Computed values

We ran r²SCAN on neutral interstitial Cd in MgCd3SeTe3 in R3m, No. 160 (32 atoms/cell) and found that its largest host-atom relaxation distance is 0.161 Å.

When Y substituting for La (20-fold site) in LaPt2Ni in C2/m (1 in 9) is calculated with GGA-PBEsol, the a-axis lattice constant is 9.317 Å, the lattice constant b is 5.380 Å, the cell length c is 8.916 Å, the ⟨d⟩ from the doped site to its 20 NNs is 3.286 Å and the ΔV/V (per-atom volumes) is -0.416 %.

Experimentally, URhAl (P-62m) has an ordered moment of 0.94 μB (ZrNiAl type, for U, polarized neutron diffraction). When URhAl in P-62m, No. 189 is calculated with r²SCAN, the electronic density of states near the Fermi level (within about 0.4 eV) is 1.133 states/eV per atom, the degree of spin polarisation around E_F is 45.55 % and the largest atomic spin magnetic moment is 2.006 μ_B.

We ran HSE06+D3 on a sheet of PbMnBr4 in P2/m (1 layer) and found that its valence band maximum below the vacuum level is 7.26 eV.

When Ga replacing Al (11-fold site) in IrAl3 in P63/mmc, No. 194 (with 16.7% gallium) is calculated with GGA-PBEsol, the electronic density of states near the Fermi level (within about 0.4 eV) is 0.249 states/eV per atom.

When Zr replacing Hf in HfMn4In in F-43m, No. 216 (1 of 4 replaced) is calculated with GGA-PBEsol, the ΔE_sub is 0.01 eV.

When thallium(I) trithiocarbonate in C2/c, No. 15 is calculated with GGA-PBEsol, the volume per atom is 23.6 Å³ per atom.

When Pt replacing Au (site 2 of 3) in YPd4Au3 in Pmma, No. 51 (1 of 12 replaced) is calculated with MS0 (remark: doubtful: it includes the strain energy of another functional's geometry), the ΔE_sub is 0.20 eV.

When the (1 1 0) surface of Zr3GeO in Cmcm, No. 63 (thickness t = 6.7 Å) is calculated with r2SCAN+D3(BJ), the surface energy per unit area is 2.19 J/m^2.

We ran DFT-LDA on a neutral Ba-site vacancy (site 2 of 2) in Ba6PtS5 in C2/m, No. 12 (36 atoms/cell) and found that its cell spin magnetic moment is 1.98 μ_B and its largest atomic spin magnetic moment is 0.445 μ_B.

When the (11-20) surface of KIrS2 in P-3m1, No. 164 (thickness t = 14.7 Å) is calculated with HSE12+SOC, the calculated direct gap E_g,dir is 1.822 eV.

We ran PBEsol+D3 on a 2D form of InGa5TeSe5 in Cm, No. 8 (1 layer thick) (remark: doubtful) and found that its electron affinity (EA) is 3.79 eV.

When Zn substituting for Pt in BaPt4Ge12 in Im-3 (1 in 8) is calculated with HISS, the electronic density of states near the Fermi level (within about 0.4 eV) is 0.377 states/eV per atom.

When a 2D form of Ta2W3S10 in Cm, No. 8 (N = 2 layers) is calculated with r²SCAN, the electronic density of states near the Fermi level (within about 0.2 eV) is 0.302 states/eV per atom.

We ran DFT-LDA on the (0 1 0) surface of Ag3Al5 in Cm, No. 8 (thickness t = 5.8 Å) and found that its calculated band-gap energy is 0.00 eV.

We ran r²SCAN on Ta3C2 in R-3c and found that its a-axis lattice constant is 5.456 Å, its cell length c is 14.94 Å, its mass per unit volume is 14.67 g/cm³, its ⟨d_NN⟩ is 2.164 Å and its shortest interatomic distance is 2.164 Å.

When Pb replacing Na in NaTlO2 in P63/mmc, No. 194 (1 of 8 replaced) is calculated with r²SCAN, the calculated largest gap near E_F is 0.533 eV and the calculated electronic gap between occupied and empty levels is 0.000 eV.

When the (0 1 0) surface of AgGe2As3 in Cc, No. 9 (thickness t = 18.3 Å) is calculated with r2SCAN-L, the WF is 4.70 eV.

We ran r2SCAN+D3(BJ)-ATM on Mo4Se5Te3 in Cm, No. 8 and found that its formation energy is -0.57 eV per atom.

We ran HSE on a (0001) thin film of tricopper silicide (thickness ≈ 8 Å, Pd substituted for the outermost Cu) (remark: doubtful) and found that its electronic density of states near the Fermi level (within about 0.2 eV) is 0.342 states/eV per atom.

When Cr replacing Ni in LaNiO3 in R-3c, No. 167 (1 of 8 replaced) is calculated with r²SCAN, the electronic density of states near the Fermi level (within about 0.4 eV) is 0.168 states/eV per atom, the degree of spin polarisation around E_F is 92.28 %, the cell spin magnetic moment is 10 μ_B and the largest atomic spin magnetic moment is 1.994 μ_B.

When Li replacing Cd (site 2 of 3) in Cd3HgS4 in Pm, No. 6 (1 of 12 replaced) is calculated with r²SCAN, the a-axis lattice constant is 6.783 Å, the lattice constant b is 4.138 Å, the cell length c is 7.173 Å, the ⟨d⟩ from the doped site to its 4 NNs is 2.437 Å and the ΔV/V (per-atom volumes) is -1.523 %.

When Ru replacing Hf in Hf2Ge in I4/mcm, No. 140 (1 of 16 replaced) is calculated with r²SCAN, the ΔE_sub is 1.38 eV.

We ran GGA-PBEsol on a neutral Al-on-Ta antisite (site 2 of 2) in LaAlTa2O8 in Cm, No. 8 (24 atoms/cell) and found that its mean outward displacement of first-shell atoms from the defect site is -0.048 Å and its largest host-atom relaxation distance is 0.621 Å.

We ran r²SCAN on a neutral Zn-site vacancy (site 1 of 3) in MgZnO2 in Pmm2, No. 25 (32-atom host supercell, chemical potentials taken from the elemental phases) and found that its formation enthalpy is 6.34 eV.

When Zn2CdS2Se in Cmc21 is calculated with GGA-PBEsol, the median optical excitation energy is 5.526 eV.

We ran HSE06+D3(BJ) on ZrGeSSe3 in Cmc21, No. 36 and found that its calculated largest gap near E_F is 1.288 eV and its calculated electronic gap between occupied and empty levels is 1.288 eV.

When the (1 0 0) surface of In5PAs2Sb2 in Imm2, No. 44 (thickness t = 4.4 Å) is calculated with r²SCAN, the electron affinity (EA) is 3.55 eV.

When a neutral Ca-on-Mg antisite in CaMg2Cu2 in I4/mmm (25-atom cell) is calculated with GGA-PBEsol, the electronic density of states near the Fermi level (within about 0.4 eV) is 0.486 states/eV per atom.

When a (110) thin film of Ir4Rh4Ni (≈11-Å-thick layer with the outermost Ir substituted by Pt, indices in the ordered crystal's lattice basis) is calculated with r²SCAN, the WF is 5.24 eV.

We ran GGA-PBEsol on a neutral Nb-on-W antisite in TiNbWN3 in P3m1 (24-atom cell, from the pure elements) and found that its formation enthalpy is -1.79 eV.

We ran vdW-DF2 on Mo replacing Ru (site 5 of 5) in Ru5Ir2Ni3 in P3m1, No. 156 (with 20% molybdenum) and found that its electronic density of states near the Fermi level (within about 0.4 eV) is 1.164 states/eV per atom, its degree of spin polarisation around E_F is -22.34 %, its cell spin magnetic moment is 1.649 μ_B and its largest atomic spin magnetic moment is 0.602 μ_B.